First-principles data

When RaTeSe₂ (space group Pm, monoclinic) is calculated with r2SCAN+rVV10, the Drude plasma energy ħΩ_p is 1.65 eV, the RMS Fermi velocity is 7.90 ×10⁵ m/s, the λ × ρ_0 is 158 ×10⁻¹⁶ Ω m², the plasma frequency along the direction where it is lowest is 0.30 eV, the largest principal value of ω_p is 2.77 eV and the ρλ along the most favorable axis is 57.9 ×10⁻¹⁶ Ω m².